| Crystal | Symmetry | Functional | Result |
|---|---|---|---|
| NbMn6Os3 | R32, #155 | DFT (r2SCAN) | FM stabilisation energy against the most favourable competing order -185 meV per magnetic atom |
| Mn4GaGe | P4/nmm, #129 | DFT (r2SCAN) | bulk modulus 85 GPa |